formula & case & method & remark & result \\
\hline
amorphous Ga-Zn-O with Ga:Zn = 2:1 & Ga atom (neighbours O at 1.82, 1.85, 1.86 and 1.86 Å; nearest metal Ga at 2.94 Å; 3.04 Å from the defect) at interstitial H (charge +1; as a hydroxyl; nearest metals Zn at 2.4 Å, Zn at 2.5 Å, Ga at 2.6 Å, Zn at 2.7 Å and Ga at 3.0 Å) & HSE06 ΔSCF on r2SCAN geometries & not checked against measurements; a learned potential made the glass; includes a lasting rearrangement of the glass; without the cell's charged background, about 0.2 eV higher per unit of positive charge & Ga 2p XPS binding energy shift vs. the mean over Ga atoms in the defect-free film -0.24 eV \\
amorphous In-Ga-O with In:Ga = 1:1 & Ga atom (neighbours O at 1.87, 1.87, 1.95, 1.98 and 2.20 Å; nearest metal Ga at 2.89 Å; 2.14 Å from the defect) at an O vacancy (charge +2; the missing O was bonded to 2 In and 2 Ga; nearest metals Ga at 2.0 Å, Ga at 2.1 Å, In at 2.4 Å, In at 2.5 Å and Ga at 3.2 Å) & LAK ΔSCF on r2SCAN geometries & not checked against measurements; a learned potential made the glass; without the cell's charged background, about 0.2 eV higher per unit of positive charge & Ga 2p XPS binding energy shift vs. the mean over Ga atoms in the defect-free film 0.12 eV \\
amorphous Ga-Zn oxide (Ga:Zn = 1:2) & Ga atom (with a share of the trapped electrons; neighbours O at 1.90, 1.91 and 1.94 Å; nearest metal Zn at 2.44 Å; 2.34 Å from the defect) at interstitial H (charge -1; as a hydroxyl; nearest metals Ga at 2.3 Å, Ga at 2.5 Å, Ga at 2.5 Å, Zn at 3.0 Å and Zn at 3.5 Å) & HSE06 ΔSCF on r2SCAN geometries & not checked against measurements; a learned potential made the glass; metals trap two of the electrons, and in HSE06 such forms are almost never as stable as charge +1; without the cell's charged background, about 0.2 eV higher per unit of positive charge & Ga 2p XPS binding energy shift vs. the mean over Ga atoms in the defect-free film -0.85 eV \\
amorphous mixed oxide of indium, gallium and zinc in the atomic proportions 2:3:1 & Ga atom (with a share of the trapped electrons; neighbours O at 1.88, 1.90 and 1.95 Å; nearest metal In at 2.63 Å; 1.7 Å from the defect) at an O vacancy (charge 0; the missing O was bonded to 1 In, 2 Ga and 1 Zn; nearest metals In at 1.6 Å, Ga at 1.7 Å, Ga at 2.3 Å, Zn at 2.8 Å and Ga at 3.4 Å) & HSE06 ΔSCF on r2SCAN geometries & not checked against measurements; a learned potential made the glass & Ga 2p XPS binding energy shift vs. the mean over Ga atoms in the defect-free film -0.68 eV \\
amorphous mixed oxide of indium, gallium and zinc in the atomic proportions 1:4:1 & Ga atom (with a share of the trapped electrons; neighbours O at 1.89, 1.95 and 1.95 Å; nearest metal Ga at 2.59 Å; 1.56 Å from the defect) at an O vacancy (charge 0; the missing O was bonded to 2 Ga and 1 Zn; nearest metals Ga at 1.5 Å, Ga at 1.6 Å, Zn at 2.2 Å, Zn at 3.6 Å and Zn at 3.6 Å) & r2SCAN ΔSCF & not checked against measurements; a learned potential made the glass & Ga 2p XPS binding energy shift vs. the mean over Ga atoms in the defect-free film -0.05 eV \\
α-Al$_{2}$O$_{3}$ & gallium-copper pair (Ga$_{\mathrm{Al}}$–Cu$_{\mathrm{i}}$), charge +1, atom: Ga with 6 O at 1.87 to 2.12 Å, part of the defect & r2SCAN ΔSCF & such values missed their lab check, which had only other elements & Ga 2p core-level shift with respect to Ga_Al in the 0 charge state 0.59 eV; initial-state Ga 2p binding-energy shift with respect to the Ga_Al defect with charge 0 0.63 eV; final-state contribution to the Ga 2p core-level shift relative to Ga on the Al site in charge state 0 -0.04 eV \\
Al2O3 on GaN(0001) & Ga atom (bonded to 1 H at 1.66 Å and 3 N at 1.92 to 1.94 Å; bonded to the added H; 0.9 Å into the GaN from the interface at the Ga face (0001) of GaN) at an O vacancy with added 2 H (charge +2; 0.9 Å into the amorphous Al2O3 from the interface at the Ga face (0001) of GaN) in a stack & r2SCAN ΔSCF on HSE06 geometries & atoms' shifts narrowly missed their lab check; one small model of the interface; the glass has partly ordered & Ga 2p binding energy shift with respect to the same atom without the defect 0.77 eV \\
amorphous Ga-Zn-O with Ga:Zn = 1:1 & Ga atom (neighbours O at 1.81, 1.89 and 1.90 Å; H at 1.62 Å; nearest metal Zn at 3.05 Å; 1.62 Å from the defect) at an O vacancy holding one H (charge +1; as H on metal; the missing O was bonded to 2 Ga and 1 Zn; nearest metals Ga at 1.8 Å, Zn at 2.1 Å, Ga at 2.8 Å, Zn at 2.9 Å and Ga at 3.2 Å) & LAK ΔSCF on r2SCAN geometries & not checked against measurements; a learned potential made the glass; without the cell's charged background, about 0.2 eV higher per unit of positive charge & Ga 2p XPS binding energy shift vs. the mean over Ga atoms in the defect-free film 0.40 eV \\